First-principles data

GaFe<sub>7</sub> (I4/mmm) | DFT (r2SCAN) | largest atomic moment 2.71 μB | magnetisation 2.18 T | size of the spin polarisation at Fermi level 35 % | lead of parallel spins over the best other order 82 meV per magnetic atom
Al<sub>8</sub>Fe<sub>4</sub>La (I4/mmm) | DFT (r2SCAN) | largest atomic moment 2.22 μB | magnetisation 0.00 T | size of the spin polarisation at Fermi level 0.00 % | lead of parallel spins over the best other order -6 meV per magnetic atom
Zr<sub>8</sub>Ge<sub>7</sub>OsO<sub>32</sub> (C2) | PBE0 (remark: the magnetic order is undecided) | largest atomic moment 0.91 μB | magnetisation 0.05 T
Nd<sub>2</sub>LiSi<sub>2</sub> (P4/mbm) | DFT (r2SCAN) (remark: 4f moments left out) | largest atomic moment 0.10 μB | magnetisation 0.08 T | size of the spin polarisation at Fermi level 32 %